Compound; Symmetry; System; Theory; Remark; Result
SnO; No. 31; +2% axial strain in the [001] direction; PBE+D3(BJ); doubtful; lattice constant c 3.990 Å
K₂TaNbO₆; No. 123; +3% axial strain in the [100] direction; DFT (LDA); -; "lattice constant c 7.873 Å; density 5.897 g/cm³; mean distance to the nearest neighbour 2.143 Å; shortest distance from O to its first shell of neighbours 1.968 Å; longest distance from O to its first shell of neighbours 2.036 Å; mean transverse strain -0.420 %"